Calculated properties

Formula	Case	Functional	Remark	Result
methyl-terminated amorphous SiO2 with residual OH (2.8 Si-CH3 and 1.4 OH per nm²), a model of SiOCH	reaction O-H* + MoO2Br2 → O-MoO2Br* + HBr, in-plane cell area 1.45 nm², pressure of the gas 10 Pa	transition-state theory on ωB97M-V//r2SCAN+rVV10	not checked against measurements; one patch of a glass that a learned potential made; the slab may have a lower form	E_a,des of the gaseous product at 250 °C (Arrhenius) 0.23 eV; log10 of the desorption rate constant of the gaseous product in s⁻¹ at 250 °C 12.5
amorphous Si3N4 film surface with NH2 and NH site densities of 4.3 and 4.3 nm⁻², respectively	reaction N-H* + SiMe2(nOct)(NMe2) → N-SiMe2(nOct)* + HNMe2 (SiMe2(nOct)(NMe2) = (dimethylamino)dimethyl(octyl)silane), in-plane cell area 2.33 nm², pressure of the gas 10 Pa	transition-state theory on r2SCAN+rVV10	not checked against measurements; its edge-sharing tetrahedra may be unusually reactive; one patch of a glass that a learned potential made; the slab has a lower form	E_a,des of the gaseous product at 250 °C (Arrhenius) 0.43 eV; log10(ν_des / s⁻¹) of the gaseous product at 250 °C 16.9; log10 of the desorption rate constant of the gaseous product in s⁻¹ at 250 °C 12.8
amorphous Al2O3 with 7.2 OH per nm²	reaction O-H* + MoO2Cl2 → O-MoO2Cl* + HCl at a full inhibitor layer of trichloro(propyl)silane (bound by Si(nPr)Cl3 + H* → SiC3H7Cl2* + HCl; 2.7 per nm²), less one molecule per cell,, 1.11 nm² cell, gas at 10 Pa	transition-state theory on rev-vdW-DF2//r2SCAN+rVV10	not checked against measurements; one patch of a glass that a learned potential made; the slab has a lower form; with estimated vibrations	E_a,des of the gaseous product at 400 °C (Arrhenius) 0.48 eV; log10 of the desorption rate constant of the gaseous product in s⁻¹ at 400 °C 12.6
a-HfO2 slab with 6.7 surface OH per nm²	reaction O-H* + HfI4 → O-HfI3* + HI, in-plane cell area 1.19 nm², pressure of the gas 10 Pa	transition-state theory on ωB97M-V//r2SCAN+rVV10	not checked against measurements; one patch of a glass that a learned potential made; with estimated vibrations	E_a,des of the gaseous product at 250 °C (Arrhenius) 0.59 eV; log10 of the desorption rate constant of the gaseous product in s⁻¹ at 250 °C 9.8
AlN(0001), with NH2 on three in four of the top Al atoms and NH3 on the rest	reaction Mo(cht)(CO)3 → Mo(cht)(CO)2* + CO (Mo(cht)(CO)3 = tricarbonyl(cycloheptatriene)molybdenum), 1.00 nm² cell, gas at 10 Pa	transition-state theory on optB88-vdW//r2SCAN+rVV10	not checked against measurements; the polar slab has an unscreened field	E_a,des of the gaseous product at 250 °C (Arrhenius) 0.18 eV; log10 of the desorption rate constant of the gaseous product in s⁻¹ at 250 °C 11.9
TiN(100) (clean surface)	reaction [C6H5N]H* + Hf(NMe2)4 → [C6H5N]Hf(NMe2)3* + HNMe2 (Hf(NMe2)4 = tetrakis(dimethylamido)hafnium) at a full inhibitor layer of aniline (bound by aniline → C6H6N* + ½ H2; 4.5 per nm²), less one molecule per cell,, in-plane cell area 1.78 nm², pressure of the gas 10 Pa	transition-state theory on r2SCAN+rVV10	not checked against measurements; with estimated vibrations	E_a,des of the gaseous product at 250 °C (Arrhenius) 0.68 eV; log10(ν_des / s⁻¹) of the gaseous product at 250 °C 18.9; log10 of the desorption rate constant of the gaseous product in s⁻¹ at 250 °C 12.3